First-principles data

CsAgS3 [No. 15], (001) plane strained biaxially by +1%
functional: PBEsol
hole mass (harmonic mean over directions): 1.369 m_e
energy relative to the unstrained cell: 0.336 meV/atom
mean in-plane stress, positive in tension: 0.241 GPa

Cs2UO2Cl4 [C2/m], +1.5% biaxial strain in the (001) plane
functional: r2SCAN
remark: doubtful
hole mass (harmonic mean over directions): 5.930 m_e